Calculated properties

Compound & Case & Theory & Remark & Result \\
\hline
RuCl4* → RuCl3* + Cl* on Ru(0001) precovered with 9.8 O/nm² & 1.02 nm² cell & RPBE//rev-vdW-DF2 & - & forward barrier E$_a$,fwd, referenced to the adsorbed reactant 0.31 eV; transition-state energy relative to the gas-phase reactant 0.13 eV; change in transition-state energy from the clean surface, with both energies relative to the gas 3.76 eV \\
the reaction Ni(CH3NC(CH3)NCH2)(Me-amd)* → Ni(Me-amd)* + CH3NC(CH3)NCH2* on Al-terminated NiAl(100) & Me-amd: N,N'-dimethylacetamidinate & rev-vdW-DF2 & this method missed its lab check; an earlier saddle may be higher & forward barrier E$_a$,fwd, referenced to the adsorbed reactant 0.94 eV \\
the reaction SiH2I2* → SiH2I* + I* on Ni-terminated δ-Ni2Si(100) (axes b < a < c) precovered with 2.9 CH2CHCH2 per nm² & 1.05 nm² cell & RPBE//rev-vdW-DF2 & the layer rearranges into a higher form than its reference, and a lower one may exist; it may split as it lands; the barrier may be too high, as the path starts above the reactants' lowest state; the saddle has no imaginary mode on a rigid slab; the barrier may be too low, as DFT didn't follow the whole path & forward barrier E$_a$,fwd, referenced to the adsorbed reactant 1.27 eV \\
elementary step AlCl3F* → AlCl3* + F* at the Al/Ru-terminated (110) surface of RuAl & - & rev-vdW-DF2 & this method missed its lab check; DFT didn't follow the whole path & forward barrier E$_a$,fwd, referenced to the adsorbed reactant 0.75 eV \\
reaction Rh(acac)(cod)* → Rh(cod)* + acac* on Rh(211) precovered with 7.9 O per nm² & 1.78 nm² cell, acac: acetylacetonate, cod: 1,5-cyclooctadiene & rev-vdW-DF2 & this method missed its lab check on clean surfaces' barriers; the surface itself rearranges; only an estimate, as no saddle converged & forward barrier E$_a$,fwd, referenced to the adsorbed reactant 0.53 eV \\
reaction SiH3N(CH3)2* → N(CH3)2* + SiH3* on Si-terminated tetragonal MoSi2(112) precovered with 4.0 N(CH3)2 per nm² & 1.24 nm² surface supercell & rev-vdW-DF2 & this method missed its lab check on clean surfaces' barriers; the surface itself rearranges; DFT didn't follow the whole path & forward barrier E$_a$,fwd, referenced to the adsorbed reactant 1.70 eV; transition-state energy relative to the gas-phase reactant 1.32 eV \\
reaction Co(tmeda)Cl2* → Co(tmeda)Cl* + Cl* on Si-terminated CoSi2(111) precovered with 2.7 N(CH3)2 per nm² & 1.49 nm² cell, tmeda: tetramethylethylenediamine & r2SCAN+rVV10//rev-vdW-DF2 & the same calculation in rev-vdW-DF2 missed its lab check on clean surfaces' barriers; a bond is so stretched that an adsorbate may be little more than its pieces; includes a transfer of charge that depends on the cell, and is probably overstated; only an estimate, as no saddle converged & forward barrier E$_a$,fwd, referenced to the adsorbed reactant 0.24 eV \\
reaction Ir(EtCp)(chd)* → Ir(cyclo[CH2CHCHCHCHCH])(EtCp)* + H* on Ir(211) precovered with 7.7 CO per nm² & 1.82 nm² cell, chd: 1,3-cyclohexadiene & optB88-vdW//rev-vdW-DF2 & the same calculation in rev-vdW-DF2 missed its lab check on clean surfaces' barriers; an adsorbate's ring lies on the surface, and has nearly left its metal & forward barrier E$_a$,fwd, referenced to the adsorbed reactant 0.56 eV \\
CH$_3$OH* → CH$_3$* + OH* on CH$_2$CHCHCH$_2$/Mo(110) (CH$_2$CHCHCH$_2$ precoverage = 1.8 nm⁻²) & 1.12 nm² surface supercell & RPBE//rev-vdW-DF2 & the layer has a lower arrangement that the search missed & forward barrier E$_a$,fwd, referenced to the adsorbed reactant 1.00 eV; activation energy of the reverse reaction from the separately adsorbed products 2.54 eV; change in transition-state energy from the clean surface, with both energies relative to the gas -0.02 eV \\
CH$_3$C(O)CHCCH$_2$* → CH$_3$CCHCCH$_2$* + O* on η2-CuAl(001) (Al/Cu-terminated, axis convention b < c < a) & - & optB88-vdW//rev-vdW-DF2 & the same calculation in rev-vdW-DF2 missed its lab check; the surface itself rearranges & forward barrier E$_a$,fwd, referenced to the adsorbed reactant 0.78 eV; transition-state energy relative to the gas-phase reactant -2.67 eV \\
the reaction NiHCl* → NiCl* + H* on Al-terminated Ni2Al3(10-11) & - & r2SCAN+rVV10//rev-vdW-DF2 & the same calculation in rev-vdW-DF2 missed its lab check & forward barrier E$_a$,fwd, referenced to the adsorbed reactant 0.53 eV \\